formula	space group	case	method	result
Pt2La2Ca(100)	P4/mbm, #127	11.9 Å thin film	hybrid DFT (HSE06)	work function φ 2.7 eV
ScInAl	P-6m2	(11-20) surface, 9.3 Å film	r2SCAN+D3(BJ)	γ_surf 1.2 J/m^2